Calculated properties

rVV10 run on O2I (space group P21/c), neutral O-site vacancy (VO) (site 3 of 4), 24-atom cell, O-rich finished: defect formation energy = 1.12 eV
DFT-PBEsol run on Pd5ScS (space group P4/mmm), neutral Sc-site vacancy (VSc), 28-atom cell, from the pure elements finished: defect formation energy = 4.57 eV